the ZnMg4Se5 (11-20) surface in R3m, #160 (4.1 Å film) was studied in PET-OMat-S (machine-learned potential), where its E_surf equals 0.34 J m⁻².
Neutral interstitial cadmium in CdK2N12 in C2/m, #12 (45-atom cell) was studied in DD-r2SCANH, where its theoretical largest spacing between adjacent energy levels near the Fermi level equals 5.303 eV and its theoretical energy gap between occupied and unoccupied states equals 5.303 eV.
Within r2SCAN meta-GGA, the Pd4PtMg (100) surface in Cmmm, #65 (7.8 Å film) is found to have a near-Fermi-level density of states (DOS, window half-width ≈ 0.2 eV) of 1.082 states/eV per atom.
Within r2SCAN+SOC, La substituting for V in A15 V3Au in Pm-3n (1 in 24) is found to have a substitutional energy of 2.70 eV.
Within r2SCAN meta-GGA, LaZn2GeC in Cmcm is found to have a near-Fermi-level density of states (DOS, window half-width ≈ 0.4 eV) of 0.382 states/eV per atom.
Within DFT (PBEsol), the PtRu (11-20) surface in R-3m, #166 (8.1 Å film) is found to have a theoretical VBM–CBM gap of 0.00 eV.
Within SG4, Au8CuTi in C2/m, #12 (remark: doubtful: it includes the strain energy of another functional's geometry) is found to have an excess enthalpy over a mechanical mixture of C2/m TiAu9 and C2/m TiCu9 of -26.40 meV/atom.
A silver atom occupying a nickel lattice site (site 4 of 4) in Ni9Fe2Mn in Cmmm, #65 (11.1% Ag) was studied in r2SCAN meta-GGA, where its unit-cell parameter a equals 5.125 angstrom, its b-axis lattice constant equals 15.53 angstrom, its lattice parameter c equals 3.486 angstrom, its mean dopant-site bond length (CN = 12) equals 2.604 angstrom and its relative change in volume per atom equals 5.446 %.